Simulation summary

amorphous TiO2 with 4.1 OH per nm², reaction HfCl4 → HfCl4* (between the inhibitors) at a full inhibitor layer of 3-hexyne (bound by hexyne + H* → C6H11*; 2.7 per nm²), 1.46 nm² cell
functional: HSE06-D3(BJ)//r2SCAN+rVV10
remark: not checked against measurements; a lower path may exist; one patch of a glass that a learned potential made; the top may be a constrained point on the way into the layer
apparent activation energy relative to the separated reactants: -0.27 eV
activation barrier relative to the adsorbed state: 1.84 eV

amorphous gallium zinc oxide with an atomic Ga:Zn ratio of 2:1, O atom (bonded to 2 Ga and 1 Zn; 2.76 Å from the defect) at an O vacancy (charge +2; the missing O was bonded to 2 Ga and 2 Zn; nearest metals Ga at 1.8 Å, Zn at 2.3 Å, Zn at 2.6 Å, Ga at 2.6 Å and Zn at 3.0 Å)
functional: r2SCAN
remark: not checked against measurements; a learned potential made the glass; includes a lasting rearrangement of the glass; without the cell's charged background, about 0.2 eV higher per unit of positive charge; with the core hole its sign may differ
initial-state O 1s core-level binding energy shift relative to the O average in the defect-free film: 0.18 eV
initial-state contribution to the O 1s binding energy shift, referenced to the same atom with no defect present: 0.11 eV